DFT-PBEsol predicts that an Al_{Co} (q = 0) center in cobalt aluminum germanide Co2AlGe (Fm-3m) (32-atom host supercell, chemical potentials taken from the elemental phases) has a formation energy of 2.07 eV.

OFR2 gives the barium aluminum sulfide BaAl2S4 (Cccm) a hole effective mass (harmonic mean over directions) of 0.852 m0.

MACE-MPA-0 (machine-learned potential) predicts that a (101) slab of MoRu3Al2 intermetallic (P4/mmm) (8.5 Å slab) has an E_surf of 2.83 J/m^2.

DFT (r2SCAN) gives a (11-20) slab of hafnium oxide Hf3O (P6_322) (13.8 Å slab) a mean nearest-neighbour (NN) spacing of 2.225 Å, a slab thickness between the outermost nuclei of 12.60 Å and a shortest nearest-neighbor distance of 2.115 Å.

DFT-PBEsol predicts that a (010) slab of Co4PdNi3 intermetallic (C2/m) (6.3 Å slab) has a net spin moment of 1.20 μ_B/atom.

DFT (r2SCAN) gives Pt substituting for Rh in BaRhSbO6 (P312) (1 in 6) a total magnetization of the cell of 11 Bohr magnetons and a largest on-site spin moment of 1.050 Bohr magnetons.

vdW-DF2 gives Ti3Ta2NbGeSi2 (Amm2) a N(E) within ~0.4 eV of EF of 0.825 states/eV per atom and an enthalpy of mixing ΔH_mix from the P-62m end members Ti3Nb3GeSi2 and Ti3Ta3GeSi2 of -0.281 meV atom⁻¹.

optB86b-vdW gives the (010) surface of MoCr (Cmmm) (6.4 Å film) (remark: doubtful: it includes the strain energy of another functional's geometry) an E_surf of 3.17 J/m^2.